Calculated properties

| Formula | Space group | Theory | Result |
|---|---|---|---|
| Fr2RbSbBr6 | Fm-3m | r2SCAN+rVV10 | shortest Sb–Br distance 2.78 angstrom; shortest Rb–Br distance 3.17 angstrom; shortest Fr–Br distance 4.21 angstrom |
| FeNbO4 | I-4m2 | r2SCAN+U | shortest Nb–O distance 1.97 angstrom; shortest Fe–O distance 1.99 angstrom |
| Sc4PdPt2Zn | R-3m | r²SCAN | shortest Sc–Pd distance 2.83 angstrom; shortest Sc–Pt distance 2.83 angstrom; shortest Sc–Zn distance 2.86 angstrom |
| CuPt2Se4 | P2/m | r²SCAN | shortest Cu–Se distance 2.41 angstrom; shortest Pt–Se distance 2.45 angstrom |
| Rb2CoNp3O12 | P1 | r2SCAN+U | shortest Co–O distance 1.83 angstrom; shortest Np–O distance 1.86 angstrom; shortest Rb–O distance 3.10 angstrom |
| Co3Pt | C2/m | r²SCAN | smallest cobalt–cobalt separation d_min 2.42 angstrom; shortest Co–Pt distance 2.58 angstrom |
| Ni6Ge2Si | P-62m | r²SCAN | shortest Ni–Si distance 2.24 angstrom; shortest Ni–Ge distance 2.32 angstrom |
| K2SrNpBr8 | P2/m | r2SCAN+rVV10 | shortest Np–Br distance 2.74 angstrom; shortest Sr–Br distance 2.92 angstrom; shortest K–Br distance 3.12 angstrom |
| Mg3P2 | P4_2/nmc | r²SCAN | shortest Mg–P distance 2.48 angstrom |
| Ra2La2Cu2Ti2O11 | P4/mmm | r²SCAN | shortest Ti–O distance 1.84 angstrom; shortest Cu–O distance 1.98 angstrom; shortest La–O distance 2.52 angstrom; shortest Ra–O distance 2.82 angstrom |
| Sr4GeN4 | C2/c | r²SCAN | shortest Ge–N distance 1.91 angstrom; shortest Sr–N distance 2.46 angstrom |
| ZrNbSi | I4/mmm | r²SCAN | smallest niobium–niobium separation d_min 2.71 angstrom; shortest Nb–Si distance 2.75 angstrom; shortest Zr–Si distance 2.79 angstrom |